hafnium zirconium carbide Hf4ZrC4 (No. 2)
functional: DFT-r2SCAN
formation energy: -1.00 eV per atom

scandium vanadium oxide Sc3VO6 (No. 148), start: r²SCAN
functional: spin-polarised G₀W₀@r²SCAN (with r²SCAN+U's spin-orbit coupling added)
band gap by G0W0 from r2SCAN with spin-orbit coupling: 2.24 eV
splitting of the conduction edge between the spins by G0W0 from r2SCAN with spin-orbit coupling: 0.92 eV
margin from the conduction edge up to the lowest empty d level by G0W0 from r2SCAN with spin-orbit coupling: 0.00 eV